formula  symmetry  theory  computed smallest direct gap [eV]
orthorhombic Ga3AlP2As2  Pmm2  HSE06 hybrid DFT  2.062